DFT results

Fm-3m Pt(100) on Fm-3m ErSb(100) by r2SCAN+rVV10 → work of separation 3.39 J/m², shortest distance across 2.63 Å, contact potential 1.71 eV
Ga4GeSb2Se (I-42m) by r2SCAN+rVV10 → work of adhesion to Mg(0001) by r2SCAN+rVV10 1.03 J/m²
TlSbTe2 (0001) (R-3m) with a NiCl2 (0001) (R-3m) overlayer by r2SCAN+rVV10 with HSE06 band edges → valence offset (film less substrate) -3.33 eV, conduction offset (film less substrate) 0.794 eV
TcCoAl (I4mm) by r²SCAN → largest atomic moment 1.20 μB, magnetisation 0.391 T, size of the spin polarisation at Fermi level 63 %, lead of parallel spins over the best other order 26 meV per magnetic atom
Mo0.5W0.5S2 on SnSe2 by r2SCAN+rVV10 with HSE06 band edges (remark: this method failed a lab check: barrier for holes) → hole barrier from the lower sheet into the upper -0.442 eV
NbSe2 (0001) (P6_3/mmc) on a PbPo (111) (Fm-3m) substrate by r2SCAN+rVV10 (remark: this method failed a lab check: work of separation) → work of separation 0.447 J/m²
PaN (100) (Fm-3m) on a CuMnAs (001) (P4/nmm) substrate by r2SCAN+rVV10 → work of separation 2.32 J/m², shortest distance across 2.88 Å, contact potential -1.75 eV
Ga0.875In0.125As–Al0.625In0.375P heterointerface grown on GaAs(001) by HSE06 with spin–orbit coupling → electron barrier from the first layer into the second 0.196 eV, hole barrier from the first layer into the second 0.856 eV, theoretical first layer's gap 1.09 eV, theoretical second layer's gap 2.14 eV